Computed values

CCSD(T)//PBE0-D3(BJ) run on gas-phase reaction GeBr4 + NH3 → GeBr3(NH2) + HBr (remark: not checked against measurements; the barrier from the reactants' complex may be much higher) finished: enthalpy of activation at 298 K (one step, relative to separated reactants) = 68.5 kJ mol⁻¹
harmonic transition-state theory on RPBE//rev-vdW-DF2 run on reaction SiI* → I* + Si* on Si-terminated C49-TiSi2(021) (axes a < c < b) (remark: the barrier may be too low, as DFT didn't follow the whole path) finished: 200 °C forward rate constant, log10(k/s⁻¹) = 7.3, 300 °C forward rate constant, log10(k/s⁻¹) = 8.2, 400 °C forward rate constant, log10(k/s⁻¹) = 8.8, log10 of the site-normalized backward rate constant in s⁻¹ at unit coverages, 300 °C = 7.7
r2SCAN-D4/SMD//B3LYP-D4 run on aqueous cleavage of the Si-N bond of Si(NH2)2(OH)-NHSiH3 (a cluster model of silicon nitride) by water (helped by acetic acid), plus 3 explicit H2O, etchant conc. 1 M, proceeding associatively (remark: this method missed its lab check; probably overstates the barrier, as another protonated group would leave first; ωB97M-V's Si-N barriers are far below those from measured etch rates) finished: maximum Gibbs energy rise from the reactants or any minimum to a later transition state at 25 °C = 37.1 kJ mol⁻¹, log10 of the reaction rate per bond in 1/s from the Eyring equation at 25 °C with 1 M etchant = 6.3
scalar-relativistic CCSD(T) run on indium–gold neutral-atom pair in isolation, lowest-lying state found, classical elastic scattering, repulsive part of the interaction, vs. relative kinetic energy (remark: not checked against measurements) finished: transport cross section at 100 eV = 5.78 Å², transport cross section at 300 eV = 3.80 Å²
binary-encounter-Bethe (BEB) theory on Hartree-Fock orbitals with an ωB97M-V threshold run on gaseous YI3, name: yttrium triiodide (remark: not checked against measurements; Hartree-Fock's electronic state may differ from DFT's) finished: maximum total electron ionization cross section σ_max = 19.5 Å², energy of the electron-impact ionisation cross-section maximum = 54 eV
PBEsol on rescaled r2SCAN geometries (VASP) run on Ru (Fm-3m), In substituting for Ru at an intrinsic stacking fault (ISF) on (111), referenced to the corresponding site in the bulk crystal (remark: not checked against measurements; the reference site may not be converged) finished: relative energy of the site with local hexagonal stacking at a distance of 1.1 Å from the middle of the fault = 0.739 eV, site energy at 3.2 Å from the fault center (cubic stacking) = 0.183 eV, site energy at 5.4 Å from the fault center (cubic stacking) = -0.091 eV
scalar-relativistic r2SCAN run on sodium–zinc neutral-atom pair in isolation, lowest-energy state found, with respect to the isolated atoms (remark: not checked against measurements) finished: interaction energy ΔE_int at 0.15 Å = 11039.1 eV, interaction energy ΔE_int at 0.2 Å = 6323.5 eV, interaction energy ΔE_int at 0.25 Å = 4040.6 eV, interaction energy ΔE_int at 0.3 Å = 2655.1 eV, interaction energy ΔE_int at 0.35 Å = 1789.0 eV, interaction energy ΔE_int at 0.4 Å = 1245.4 eV
a mean-field microkinetic model on r2SCAN+rVV10//rev-vdW-DF2 (worse than guessing on published processes) run on Ir(C2H4)2(acac)/O2/CH3OH ABC-type thermal ALD process for Ir on Ir(111), doses: 10 Pa for 2 s then 100 Pa for 10 s then 100 Pa for 10 s, with 5 s purges, acac: acetylacetonate (remark: this model missed its lab check; depends on steps whose barriers are unknown; the model has no sink for the precursor's carbon, so any that stays limits growth; no sign that the precursor is stable) finished: T_max of the ALD window (temperature scan from 50 to 400 °C) = 350 °C
CCSD(T)//ωB97X-D3(BJ) run on the gas-phase dissociation WH2Cl2 → WHCl2 + H (remark: not checked against measurements) finished: 0 K bond dissociation energy = 2.87 eV
DD-RSH-CAM run on rutile MgF2, F-site C (remark: the host's gap may be too wide) finished: (-1/-2) CTL above the VBM = 12.75 eV, (-1/-2) CTL below the CBM = 1.46 eV, (-2/-3) CTL above the VBM = 13.08 eV, (-2/-3) CTL below the CBM = 1.13 eV
binary-encounter-Bethe (BEB) theory on Hartree-Fock orbitals with an ωB97M-V threshold run on gaseous GaF2Br, name: bromodifluorogallium (remark: not checked against measurements) finished: σ_ion (total, electron impact, 100 eV) = 7.62 Å², σ_ion (total, electron impact, 200 eV) = 6.59 Å², σ_ion (total, electron impact, 500 eV) = 4.27 Å², σ_ion (total, electron impact, 1000 eV) = 2.74 Å²
DD-PBE0 on HSE06 geometries run on GaN, P–F defect pair (P_N–F_i), charge 0, spin 1/2, about Cs symmetry, nucleus: Ga with 4 N at 1.96 to 2.01 Å and 1 F at 2.08 Å, 3.75 Å from the atom with the most spin, mean of 2 alike (remark: this charge is never the stable one; the isotropic part lacks core polarization) finished: ⁶⁹Ga isotropic hyperfine coupling = -11.1 MHz, axial hyperfine coupling constant b of ⁶⁹Ga (with A∥ = a + 2b) = 0.48 MHz
r2SCAN ΔSCF run on GaAs, O–vacancy defect pair (O_As–v_Ga), charge -2, atom: O with 3 Ga at 2.00 Å, part of the defect (remark: such values missed their lab check; one k-point can split like atoms by about 0.3 eV) finished: O 1s core-level binding energy shift relative to substitutional O on the As site in charge state +1 = -0.62 eV, initial-state term of ΔEB(O 1s) (reference: O on the As site, defect charge +1) = -0.75 eV, final-state relaxation contribution to the O 1s BE shift (reference: O on the As sublattice at charge +1) = 0.13 eV
PBE0-D3(BJ) run on gas-phase reaction Cd(NEt2)2 → Cd(NHEt)(NEt2) + C2H4 (remark: not checked against measurements) finished: reaction enthalpy at 298 K = 96.7 kJ mol⁻¹, ΔS(298 K, 1 bar) for the reaction = 170 J/(mol K)
DD-r2SCAN run on cubic In2O3, Al–N defect pair (Al_In–N_O), lowest formation energy configuration for each q (remark: the supercell may bias an open shell's anisotropy; not checked against measurements) finished: lowest of the three principal elastic dipole components, charge +2, Fermi level pinned to the VBM (positive = lattice dilation) = -8.2 eV, second-largest principal value of the elastic dipole tensor Pij at q = +2 with the Fermi level at the valence band edge (positive sign for expansion) = -3.5 eV, most positive principal value of the elastic dipole tensor for charge state +2, Fermi level pinned at the VBM (positive for an expansive defect) = 5.0 eV
transition-state theory on r2SCAN+rVV10 run on amorphous Ta2O5 surface bearing 4.7 OH groups per nm², reaction MoOCl4 → MoOCl3* + Cl* (with one of the surface's O pulled off it and onto the Mo), 1.27 nm² surface unit cell, gas-phase pressure of 10 Pa (remark: this method missed its lab check on sticking probabilities; a lower path may exist; includes a surface proton's move; one patch of a glass that a learned potential made; other bonds change too; the product can fall back, so it assumes a further step that takes 1 s; the slab has a lower form; with estimated vibrations) finished: log10 of the site-normalized net reaction rate in s⁻¹ at 150 °C, with competing channels neglected = 2.7, log10 of the site-normalized net reaction rate in s⁻¹ at 250 °C, with competing channels neglected = 2.0, log10 of the site-normalized net reaction rate in s⁻¹ at 350 °C, with competing channels neglected = 0.6, log10 of the site-normalized net reaction rate in s⁻¹ at 450 °C, with competing channels neglected = -1.4
r2SCAN+rVV10//rev-vdW-DF2 run on *CH3F → *CH3 + *F over Mo(110) (remark: not checked against measurements) finished: ΔrE for separately adsorbed species = -2.52 eV
rev-vdW-DF2 run on tantalum substituting for tungsten next to one hydrogen adatom in free-standing monolayer 2H-WSe2 finished: lowest-energy charge state for a mid-gap Fermi level = 0.00 e
PBEsol on rescaled r2SCAN geometries run on TiN (Fm-3m), unsupported nanowire of diameter 0.57 nm with its axis along [110], made, Ti4N4 per period, 8 atoms in total finished: smearing-broadened DOS(EF) for an in-gap Fermi level = 0.187 states/(eV atom)
r2SCAN+rVV10 with HSE06 band edges run on 2H-MoS2, Mo-site Bi, optimal growth conditions for doping, Bi at -1.13 eV and Mo at -2.97 eV on a chemical-potential scale where the pure elements are 0 (remark: not checked against measurements) finished: formation energy E_f of the defect with charge 0 for a Fermi level at the top of the valence band = 4.95 eV, formation energy E_f of the defect with charge -1 for a Fermi level at the top of the valence band = 5.50 eV, formation energy E_f of the defect with charge -2 for a Fermi level at the top of the valence band = 6.68 eV, formation energy E_f of the defect with charge -3 for a Fermi level at the top of the valence band = 8.13 eV, formation energy for EF in the middle of the band gap = 4.76 eV
HSE06 run on H interstitial in a metal–insulator–metal stack of amorphous Al2O3 with Mo(110) electrodes, 2.7 Å deep in the electrode from interface 1, areal density 8.9×10¹³ cm⁻² (remark: one site in one model; not checked against measurements) finished: defect formation energy at the electrode Fermi level, referenced to H2 molecules = 0.35 eV
harmonic transition-state theory on r2SCAN+rVV10//rev-vdW-DF2 run on *CH3C(O)CH2O → *CH3C(CH2)O + *O over Cu(111) (remark: the same calculation in rev-vdW-DF2 missed its lab check on barriers) finished: 200 °C forward rate constant, log10(k/s⁻¹) = 1.9, 300 °C forward rate constant, log10(k/s⁻¹) = 3.7, 400 °C forward rate constant, log10(k/s⁻¹) = 5.0, log10 of the site-normalized backward rate constant in s⁻¹ at unit coverages, 300 °C = 3.9
PBEsol on HSE06 geometries run on 4H-SiC (P63mc), interstitial C next to interstitial C, 4H polytype, charge +1, spin 1/2, about Cs symmetry, nucleus: Si with 5 C at 1.78 to 2.06 Å and 2 Si at 2.64 Å, 1.78 Å from the atom with the most spin finished: Voronoi atomic spin population ρ = 0.065 electrons
r²SCAN run on zinc-blende GeSi (F-43m), Si-site Na finished: sodium Bader net charge at a total defect charge of 0 = 0.79 e, sodium Bader net charge at a total defect charge of -2 = 0.79 e